Calculated properties

rock-salt SnS was studied in HSE06 hybrid DFT (remark: without spin-orbit coupling), where its calculated bandgap equals 0.00 eV. When SnS (phase not stated) is measured, the band gap is 1.1 eV (indirect, bulk).

titanium vanadium carbide (TiV<sub>4</sub>C) (space group #129) was studied in r2SCAN meta-GGA, where its maximum local magnetic moment equals 1.13 μ_B, its net magnetization equals 0.00 T, its Fermi-level spin polarization magnitude equals 0.00 % and its energy change from FM to the most stable non-FM ordering equals -38.6 meV per magnetic atom.